We ran r²SCAN on a neutral Ga monovacancy in W-Ni-Ga compound WNi6Ga [P4/mmm, No. 123] (32-atom cell) and found that its mean density of states in a window of roughly ±0.4 eV centred on E_F is 0.604 states/eV per atom.

We ran HSE06 on the Ti-Nb-Al compound TiNbAl2 [P4/mmm, No. 123] and found that its mean density of states in a window of roughly ±0.4 eV centred on E_F is 0.476 states/eV per atom.

When substitutional Ag on the Hf site in HfCoSi (hafnium cobalt silicide) [Pnma, No. 62] (1 in 8) is calculated with vdW-DF-C09, the mean density of states in a window of roughly ±0.4 eV centred on E_F is 0.693 states/eV per atom.

We ran r²SCAN on substitutional Ti on the In site (6-fold site) in Pd-In compound Pd2In3 [P-3m1, No. 164] (1 in 18) and found that its mean density of states in a window of roughly ±0.4 eV centred on E_F is 0.352 states/eV per atom.

When IrSn2Pb2 [Pnc2] is calculated with vdW-DF2, the mean density of states in a window of roughly ±0.4 eV centred on E_F is 0.601 states/eV per atom.

When neutral H in an interstitial position in Zr-Mo-Cu compound Zr2MoCu [Fm-3m, No. 225] (32-atom cell) is calculated with PBEsol, the mean density of states in a window of roughly ±0.4 eV centred on E_F is 0.708 states/eV per atom.

When substitutional Cd on the Al site in Y-Pd-Al compound YPd2Al [P63/mmc, No. 194] (1 in 8) is calculated with PBEsol, the mean density of states in a window of roughly ±0.4 eV centred on E_F is 0.536 states/eV per atom.

When ScCuSnSe2Te [Cmcm] is calculated with SCAN+rVV10, the mean density of states in a window of roughly ±0.4 eV centred on E_F is 0.096 states/eV per atom.

We ran r²SCAN on neutral antisite Ge on the Pd sublattice (4-fold site) in CaPd2GeSi [P4/nmm, No. 129] (40-atom cell) and found that its mean density of states in a window of roughly ±0.4 eV centred on E_F is 0.403 states/eV per atom.

When neutral antisite Ti on the Pt sublattice (site 4 of 4) in TiPt4Se8Te2 [P3m1, No. 156] (45-atom cell) is calculated with r²SCAN+D3(BJ), the mean density of states in a window of roughly ±0.4 eV centred on E_F is 0.402 states/eV per atom, the spin polarization around the Fermi energy is 8.39 %, the net spin magnetic moment per cell is 0.325 μB and the maximum site-projected spin moment is 0.122 μB.

When a neutral Au monovacancy (10-fold site) in Ca-Pd-Au compound CaPd4Au8 [C2/m, No. 12] (26-atom cell) is calculated with PBEsol, the mean density of states in a window of roughly ±0.4 eV centred on E_F is 0.424 states/eV per atom.

When Hf4Zr4C4N [C2/m, No. 12] is calculated with r²SCAN+SOC (remark: doubtful: the average over energy may be far from the value at the Fermi level itself, and can even change the other way), the mean density of states in a window of roughly ±0.4 eV centred on E_F is 0.346 states/eV per atom.

When Pb substituting for Al in Cu2AlS3 [Cc] (1 in 6) is calculated with r²SCAN+SOC, the mean density of states in a window of roughly ±0.4 eV centred on E_F is 0.476 states/eV per atom.

When substitutional Pt on the Ru site (next to 5 Ni, 3 Ru and 6 Si) in RuNiSi (ruthenium nickel silicide) [P3m1, No. 156] (25% Pt) is calculated with HISS, the mean density of states in a window of roughly ±0.4 eV centred on E_F is 0.315 states/eV per atom.

When La4AlSbSeS [P-1, No. 2] is calculated with vdW-DF2, the mean density of states in a window of roughly ±0.4 eV centred on E_F is 0.641 states/eV per atom.

We ran HSE06 on substitutional P on the Sn site in GeSi5C5Sn [Pm, No. 6] (1 in 4) and found that its mean density of states in a window of roughly ±0.4 eV centred on E_F is 0.080 states/eV per atom.

We ran HISS on substitutional W on the Mo site in Ti-Mo-Ni-Al compound TiMoNi2Al4 [Pmm2, No. 25] (1 in 4) and found that its mean density of states in a window of roughly ±0.4 eV centred on E_F is 0.366 states/eV per atom.

We ran r²SCAN on neutral antisite Fe on the Al sublattice in Fe-Co-Al compound Fe4CoAl2 [R-3m, No. 166] (28-atom cell) and found that its mean density of states in a window of roughly ±0.4 eV centred on E_F is 0.632 states/eV per atom, its spin polarization around the Fermi energy is -41.38 %, its net spin magnetic moment per cell is 46.88 μB and its maximum site-projected spin moment is 2.895 μB.

When the Cu-Zn-Sn compound Cu4Zn8Sn [C2/m, No. 12] is calculated with r²SCAN+SOC, the mean density of states in a window of roughly ±0.4 eV centred on E_F is 0.285 states/eV per atom.

When the Ca-Zn-Al compound CaZnAl [C2/m, No. 12] is calculated with LDA, the mean density of states in a window of roughly ±0.4 eV centred on E_F is 0.487 states/eV per atom.

We ran r²SCAN on substitutional Mg on the Ge site in A15 Mo3Ge (1 in 8) and found that its mean density of states in a window of roughly ±0.4 eV centred on E_F is 0.480 states/eV per atom.

When a neutral Y-on-Sn antisite (9-fold site) in La2Y4Sn3O2 [I4/mmm] (33-atom cell) is calculated with HSE06, the mean density of states in a window of roughly ±0.4 eV centred on E_F is 0.426 states/eV per atom.

We ran HISS on Fe6InGaB [P-6] and found that its mean density of states in a window of roughly ±0.4 eV centred on E_F is 0.194 states/eV per atom, its spin polarization around the Fermi energy is -23.55 % and its maximum site-projected spin moment is 2.987 μB.

We ran r²SCAN on a neutral O monovacancy (next to 1 Bi, 1 In and 1 Ru) in RuIn2BiO8 (ruthenium indium bismuth oxide) [Cmmm, No. 65] (24-atom cell) and found that its mean density of states in a window of roughly ±0.4 eV centred on E_F is 0.181 states/eV per atom and its spin polarization around the Fermi energy is 37.36 %.

When substitutional Ni on the Pd site (next to 12 Cu) in Pd-Cu compound Pd3Cu7 [P-1, No. 2] (1 in 9) is calculated with PBEsol, the mean density of states in a window of roughly ±0.4 eV centred on E_F is 0.447 states/eV per atom.

We ran SCAN+rVV10 on substitutional Co on the Ru site in B2 RuAl (1 in 16) and found that its mean density of states in a window of roughly ±0.4 eV centred on E_F is 0.729 states/eV per atom.

When substitutional Sb on the Sn site (site 2 of 4) in Si6CSn4Ge [P1, No. 1] (1 in 12) is calculated with r²SCAN+D3(BJ)-ATM, the mean density of states in a window of roughly ±0.4 eV centred on E_F is 0.160 states/eV per atom.

When Mg substituting for Ag in W4Ag [I4/m] (1 in 5) is calculated with rMS-RPBEl, the mean density of states in a window of roughly ±0.4 eV centred on E_F is 0.763 states/eV per atom.

We ran r²SCAN on neutral antisite Ga on the Sc sublattice (17-fold site) in Sc-Cu-Ga compound Sc3Cu6Ga5 [C2/m, No. 12] (28-atom cell) and found that its mean density of states in a window of roughly ±0.4 eV centred on E_F is 0.430 states/eV per atom.

We ran LDA on HfSnTe2 (hafnium tin telluride) [P4mm, No. 99] and found that its mean density of states in a window of roughly ±0.4 eV centred on E_F is 0.664 states/eV per atom.

We ran PBEsol on neutral antisite Zn on the Ga sublattice in Cu-Zn-Ga compound Cu9ZnGa2 [P4/mmm, No. 123] (48-atom cell) and found that its mean density of states in a window of roughly ±0.4 eV centred on E_F is 0.293 states/eV per atom.

We ran OFR2 on Ba2AuTe2F2 [P-4m2, No. 115] and found that its mean density of states in a window of roughly ±0.4 eV centred on E_F is 0.442 states/eV per atom.